First-principles data

| Compound | Symmetry | Case | Theory | Remark | Result |
|---|---|---|---|---|---|
| Cd$_{5}$S$_{2}$Se$_{3}$ | R-3m | - | r²SCAN+SOC | doubtful: it includes the strain energy of another functional's geometry | formation energy per atom -0.68 eV per atom |
| La$_{2}$PtGe$_{3}$ | Imm2 | at the lattice parameters of La$_{2}$PtSi$_{3}$ | HSE | - | electronic DOS in a window of about ±0.2 eV centered on the Fermi energy 0.356 states/eV per atom |
| CaLa$_{2}$Ga$_{3}$ | P4/mmm | uniaxial [001] strain of +1.2% | LDA | - | electronic DOS in a window of about ±0.2 eV centered on the Fermi energy 0.814 states/eV per atom |
| ZnNi$_{2}$V$_{2}$O$_{8}$ | Cmce | - | PBEsol+SOC | - | net magnetic moment μ 0.31 μB/atom |
| Cd$_{2}$Mg$_{3}$SSe$_{4}$ | R3m | - | MACE-MPA-0 (machine-learned potential) | without LO-TO splitting | highest Γ-point phonon frequency 347 cm-1 |
| WCu$_{5}$ | R32 | - | GGA-PBEsol | - | elastic stiffness constant C$_{33}$ 300.2 GPa; elastic stiffness constant C$_{44}$ 33.98 GPa; maximum spin magnetic moment on a single atom 0.316 Bohr magnetons; Poisson's ratio (Hill) 0.391; longitudinal sound velocity v$_{l}$ (polycrystalline) 4.720 km s⁻¹; v$_{t}$ (polycrystal) 2.001 km s⁻¹ |
| SrBr$_{2}$ (strontium bromide) | Pnma | - | HSE | - | calculated band gap 5.62 eV |
| ScCuZn$_{2}$ | Fm-3m | - | optB88-vdW | - | electronic DOS in a window of about ±0.2 eV centered on the Fermi energy 0.385 states/eV per atom; Fermi-surface average of v$_{F}$ 5.501 10⁵ m/s |